DFT results

| formula | symmetry | system | theory | result |
|---|---|---|---|---|
| Fe2Pt3Ni3 | P4mm | +2% uniaxial strain along [001] | MACE-MPA-0 (machine-learned potential) | energy relative to the unstrained cell 2.868 meV/atom; uniaxial stress, positive in tension 3.467 GPa |
| Hf1 Ni1 Si4 Ti2 | Pm | +0.75% biaxial strain in the (100) plane | PET-OMat-S (machine-learned potential) | energy relative to the unstrained cell 0.911 meV/atom; mean in-plane stress, positive in tension 1.309 GPa |
| GaAlN2O8 | C2 | -1.6% biaxial strain in the (001) plane | SevenNet-0 (machine-learned potential) | energy relative to the unstrained cell 1.114 meV/atom; mean in-plane stress, positive in tension -1.028 GPa |
| ordered Ge0.4Si0.6 | Cm | -1% biaxial strain in the (010) plane | Tersoff (force field) | energy relative to the unstrained cell 2.603 meV/atom; mean in-plane stress, positive in tension -1.992 GPa |
| ordered Ge0.6Si0.4 | R3m | -2.4% biaxial strain in the (0001) plane, other dimensions held | Tersoff (force field) | energy relative to the unstrained cell 17.51 meV/atom; mean in-plane stress, positive in tension -5.707 GPa |
| Ni1 Si2 | Fm-3m | -2.4% biaxial strain in the (110) plane | PET-OMAD-S (machine-learned potential) | energy relative to the unstrained cell 11.00 meV/atom; mean in-plane stress, positive in tension -5.746 GPa |
| Bi2 Ge1 S2 Te2 | - | freestanding sheet, +1.5% biaxial strain in its plane | MACE-MPA-0 (machine-learned potential) | energy relative to the unstrained cell 2.647 meV/atom; mean in-plane stress, positive in tension 1.262 N/m |
| ordered W0.5Mo0.5O3 | P21/m | +1.5% biaxial strain in the (001) plane, other dimensions held | rev-vdW-DF2 | energy relative to the unstrained cell 5.021 meV/atom; mean in-plane stress, positive in tension 4.467 GPa |
| Ag1 Au1 S1 | Fddd | +1.2% biaxial strain in the (001) plane | PET-OMat-S (machine-learned potential) | energy relative to the unstrained cell 0.229 meV/atom; mean in-plane stress, positive in tension 0.144 GPa |
| C1 Cd1 Se1 Zr1 | P3m1 | -2% uniaxial strain along [0001] | r2SCAN meta-GGA | energy relative to the unstrained cell 1.871 meV/atom; uniaxial stress, positive in tension -1.345 GPa |
| C2 N1 Ta6 | P312 | +1.5% biaxial strain in the (0001) plane | MACE-MPA-0 (machine-learned potential) | energy relative to the unstrained cell 8.175 meV/atom; mean in-plane stress, positive in tension 6.205 GPa |
| ordered ZrW0.5Mo1.5N3 | P3m1 | -1% biaxial strain in the (11-20) plane | PET-OMat-S (machine-learned potential) | energy relative to the unstrained cell 3.973 meV/atom; mean in-plane stress, positive in tension -5.929 GPa |